Within r2SCAN shifted to the HSE06 gap, NaLiP2O6 in C2/c is found to have a n at 589 nm along the indicatrix axis 9° from the crystallographic c axis of 1.55, an index of refraction along b at a wavelength of 589 nm of 1.57 and a n(589 nm) nearly ⊥ bc of 1.58.
C2H5IN6PbS in P21/c was studied in r2SCAN+rVV10 shifted to the HSE06 gap, where its n at 589 nm along the indicatrix axis 23° from the crystallographic c axis equals 2.05, its index of refraction along b at a wavelength of 589 nm equals 2.12 and its 589 nm refractive index along an indicatrix axis inclined at 40° to a equals 2.16.
KLiCdS2 in C2/m was studied in r2SCAN+rVV10 shifted to the HSE06 gap, where its n at 589 nm along the indicatrix axis 27° from the crystallographic c axis equals 2.04, its 589 nm refractive index along an indicatrix axis inclined at 36° to a equals 2.14 and its index of refraction along b at a wavelength of 589 nm equals 2.14.
Within r2SCAN shifted to the HSE06 gap, Na$_{2}$ScInSe$_{4}$ in P2/m, monoclinic is found to have a refractive index at 589 nm for light polarized nearly perpendicular to the ab plane of 2.65, an index of refraction along b at a wavelength of 589 nm of 3.00 and a 589 nm refractive index along an indicatrix axis inclined at 6° to a of 3.11.
Within r2SCAN+rVV10 shifted to the HSE06 gap, AsBr5Ca4 in C2/m is found to have a refractive index at 589 nm for light polarized nearly perpendicular to the ab plane of 2.05, a 589 nm refractive index along an indicatrix axis inclined at 7° to a of 2.07 and an index of refraction along b at a wavelength of 589 nm of 2.12.
Within r2SCAN shifted to the HSE06 gap, MgZrO$_{3}$ in R3c, rhombohedral is found to have an ordinary index n$_{o}$ at 589 nm (E ⊥ c) of 1.99 and a refractive index along the c axis at 589 nm of 1.93.
Within r2SCAN+rVV10 shifted to the HSE06 gap, K$_{3}$ScSb$_{2}$S$_{6}$ in C2/m, monoclinic is found to have a refractive index at 589 nm normal to the ab plane of 2.71, a RI at 589 nm (along a) of 3.46 and an index of refraction along b at a wavelength of 589 nm of 3.47.
LaH(CN$_{2}$) in P2$_{1}$/m, monoclinic was studied in r2SCAN shifted to the HSE06 gap, where its n at 589 nm along the indicatrix axis 46° from the crystallographic c axis equals 1.94, its index of refraction along b at a wavelength of 589 nm equals 2.06 and its 589 nm refractive index along an indicatrix axis inclined at 32° to a equals 2.62.